Calculated properties

## RbPb2PBr2 (P-6m2), +1% biaxial strain in the (0001) plane
DFT-PBE results
energy relative to the unstrained structure: 0.931 meV atom⁻¹
average in-plane stress (σxx + σyy)/2 (tensile > 0): 0.463 GPa

## VTa₂C₃ (#164), under uniaxial strain of -0.8% in the [0001] direction
MACE-MPA-0 (machine-learned potential) results
energy relative to the unstrained structure: 0.908 meV atom⁻¹
tension-positive uniaxial stress: -3.438 GPa

## Al₄GaAs₅ (#8), under uniaxial strain of -2% in the [001] direction
GFN1-xTB (tight binding) results
energy relative to the unstrained structure: 2.662 meV atom⁻¹
tension-positive uniaxial stress: -1.914 GPa

## PbBaOS (#160), +2% [0001] uniaxial strain, lateral dimensions fixed
DFT-PBE results
energy relative to the unstrained structure: 1.892 meV atom⁻¹
tension-positive uniaxial stress: 1.325 GPa

## SnSi₂Ge₃ (#156), -2.4% biaxial (112̄0) strain at constant perpendicular cell length
PET-OMat-S (machine-learned potential) results
energy relative to the unstrained structure: 13.87 meV atom⁻¹
average in-plane stress (σxx + σyy)/2 (tensile > 0): -3.970 GPa

## AlGa₂N₃ (#156), +3% [112̄0] uniaxial strain, lateral dimensions fixed
CHGNet 0.3.0 (machine-learned potential) results
energy relative to the unstrained structure: 8.399 meV atom⁻¹
tension-positive uniaxial stress: 7.841 GPa

## NbNaS₂ (#194), biaxially strained by -3.6% in the (101̄0) plane
PW91 results
energy relative to the unstrained structure: 26.73 meV atom⁻¹
average in-plane stress (σxx + σyy)/2 (tensile > 0): -6.732 GPa

## LuY₂LaO₆ (#6), +2.25% [001]/[010] shear strain
MACE-MPA-0+D3(BJ) (machine-learned potential) results
energy relative to the unstrained structure: 1.131 meV atom⁻¹
shear stress component: 1.149 GPa

## rock-salt SrTe (#225), under uniaxial strain of +1.2% in the [001] direction
DFT-PBE results
energy relative to the unstrained structure: 1.111 meV atom⁻¹
tension-positive uniaxial stress: 0.805 GPa

## β-Si₃N₄, biaxially strained by +2% in the (0001) plane
PET-OMat-S+D3(BJ) (machine-learned potential) results
energy relative to the unstrained structure: 13.91 meV atom⁻¹
average in-plane stress (σxx + σyy)/2 (tensile > 0): 10.41 GPa

## TiOCl (Pmmn), +3% biaxial strain in the (001) plane
DFT (LDA) results
remark: doubtful
energy relative to the unstrained structure: 17.03 meV atom⁻¹

## 4H-ZnS (#186), biaxially strained by +0.8% in the (101̄0) plane
Stillinger-Weber (force field) results
energy relative to the unstrained structure: 0.740 meV atom⁻¹
average in-plane stress (σxx + σyy)/2 (tensile > 0): 0.726 GPa

## CsO3Cl (R3m), -0.75% biaxial strain in the (11-20) plane
PBE+D3(BJ) results
energy relative to the unstrained structure: 0.223 meV atom⁻¹
average in-plane stress (σxx + σyy)/2 (tensile > 0): -0.235 GPa

## Fe4Co5Pt (Cmmm), +1% uniaxial strain along [001]
PET-OMat-S (machine-learned potential) results
energy relative to the unstrained structure: 0.518 meV atom⁻¹
tension-positive uniaxial stress: 1.420 GPa

## SnGe₃ (#156), under uniaxial strain of +0.5% in the [0001] direction
MACE-MPA-0 (machine-learned potential) results
energy relative to the unstrained structure: 0.203 meV atom⁻¹
tension-positive uniaxial stress: 0.496 GPa

## Fe₃OsB₄ (#6), +2% biaxial (001) strain at constant perpendicular cell length
DFT-PBE results
remark: doubtful
energy relative to the unstrained structure: 12.86 meV atom⁻¹